Calculated properties

Ru(CO)4* dissociation into Ru(CO)3* and CO* on Ru(0001) with 7.9 preadsorbed NH per nm² (1.02 nm² surface supercell) was studied in harmonic transition-state theory on r2SCAN+rVV10//rev-vdW-DF2 (remark: the same calculation in rev-vdW-DF2 missed its lab check on clean surfaces' barriers; a ligand is bound by another atom than usual; the layer rearranges into a higher form than its reference, and a lower one may exist; may be too fast, as any rise to the separated fragments isn't counted), where its log10 of the forward rate coefficient in s⁻¹ at 200 °C equals 11.1, its log10 of the forward rate coefficient in s⁻¹ at 300 °C equals 11.8 and its log10 of the forward rate coefficient in s⁻¹ at 400 °C equals 12.4.

Within harmonic transition-state theory on rev-vdW-DF2, the reaction CHCCCHCO* → CHCCCH* + CO* on Rh(100) (remark: this method missed its lab check on barriers) is found to have a log10 of the forward rate coefficient in s⁻¹ at 200 °C of 7.9, a log10 of the forward rate coefficient in s⁻¹ at 300 °C of 9.0, a log10 of the forward rate coefficient in s⁻¹ at 400 °C of 9.7 and a log10 of the reverse reaction rate per site in s⁻¹ at unit coverages and 300 °C of 0.2.

the decomposition of surface-bound CH3OH to surface-bound CH3O and H on Mo(321) with 3.6 coadsorbed N(CH3)2 per nm² (1.11 nm² surface supercell) was studied in harmonic transition-state theory on optB88-vdW//rev-vdW-DF2 (remark: the same calculation in rev-vdW-DF2 missed its lab check on clean surfaces' barriers), where its log10 of the forward rate coefficient in s⁻¹ at 200 °C equals 11.6, its log10 of the forward rate coefficient in s⁻¹ at 300 °C equals 11.8, its log10 of the forward rate coefficient in s⁻¹ at 400 °C equals 12.0 and its log10 of the reverse reaction rate per site in s⁻¹ at unit coverages and 300 °C equals -4.4.